Simulation summary

| compound | system | method | remark | electron affinity [eV] |
|---|---|---|---|---|
| stannous selenide (SnSe) | 2D sheet, -2% in-plane biaxial strain | HSE03 | doubtful: the k-points may have missed a band edge, or a crossing of bands | 3.11 |
| Sb2SeTe2 | sheet, +0.75% uniaxial strain along a shortest lattice vector | PBEsol | doubtful | 4.19 |
| gallium monosulfide (GaS) | 2D sheet, uniaxial strain of +1.5% in the sheet plane, transverse to the shortest primitive vector, no Poisson relaxation | PBE+SOC | - | 3.77 |
| vanadium(IV) sulfide (VS₂) | 2D sheet, lattice fixed to that of NbS₂ | BLYP | - | 5.62 |
| scandium orthoaluminate (ScAlO₃) | 2D sheet | PBEsol+SOC | doubtful | 5.74 |
| BN | sheet, +1.6% biaxial strain in its plane | PW91 | - | 1.37 |
| plumbous oxide (PbO) | 2D sheet, +1.5% in-plane biaxial strain | TPSS | - | 1.92 |
| tungsten molybdenum selenide (WMoSe₄) | 2D sheet, +1% in-plane biaxial strain | PBE | - | 3.89 |
| rhenium molybdenum sulfide (ReMoS₄) | 2D sheet | HSE06@PBE | - | 4.11 |
| molybdenum dioxydibromide (MoO₂Br₂) | 2D sheet, +0.5% in-plane biaxial strain | HSE06@PBE | - | 4.98 |
| HfS₃Se₃W₂ | 2D sheet | PBEsol | doubtful | 5.35 |
| gallium monotelluride (GaTe) | 2D sheet, +2% in-plane biaxial strain | HSE06@PBE | - | 3.64 |
| iron trichloride (FeCl₃) | 2D sheet | LDA | not the ground state | 7.04 |
| GeHgSe₂ | 2D sheet | r²SCAN+rVV10 | doubtful | 5.56 |
| hafnium tin sulfide (HfSnS₄) | 2D sheet | revTPSS | - | 6.19 |
| SSe₃Zr₂ | 2D sheet | LDA | - | 5.47 |
| germanium(II) sulfide (GeS) | 2D sheet, -1.2% in-plane biaxial strain | PBE | - | 3.38 |
| chromium molybdenum oxide (CrMoO₆) | 2D sheet, +1% in-plane biaxial strain | LDA+U | doubtful | 7.75 |
| Hf₂S₄Se₃TeTi₂ | 2D sheet, uniaxial ε = +1.5% along the shortest lattice translation | revPBE | doubtful | 5.24 |
| GaIn₂Sb₃Se₉ | 2D sheet | LDA | doubtful | 4.50 |
| CdP₂S₆Zn | 2D sheet | PBE | - | 4.16 |
| platinum disulphide (PtS₂) | 2D sheet | PBE | - | 4.62 |
| PbMnCl2I2 | sheet, +1.2% biaxial strain in its plane | PBEsol | - | 4.06 |
| indium trichloride (InCl₃) | 2D sheet, lattice fixed to that of InBr₃ | HSE06@PBE | - | 4.45 |
| Sb₂SnTe₄ | 2D sheet, +1.5% in-plane uniaxial strain perpendicular to the shortest lattice vector | PBEsol | - | 4.40 |
| tin platinum selenide (SnPtSe₄) | 2D sheet | SCAN | - | 4.65 |
| GaInSSe | 2D sheet | PBEsol+D3(BJ) | - | 4.47 |
| GeS₂Sn | 2D sheet | HSE06@PBE | - | 3.61 |
| stannic sulfide (SnS₂) | 2D sheet | HSE06@PBE | - | 4.93 |
| Hf₂SSe₃ | 2D sheet | PBE | - | 5.03 |
| GeSnTe₂ | 2D sheet | r²SCAN | doubtful | 3.51 |
| TiSnS4 | sheet, +1.5% biaxial strain in its plane | PBE | - | 6.35 |